DFT results

| Compound | Symmetry | Method | Formation energy from the elements [eV per atom] | measured |
|---|---|---|---|---|
| K3As | R3m | HSE | -0.29 | K3As (P63/mmc): formation enthalpy -186.2 kJ/mol (298 K) |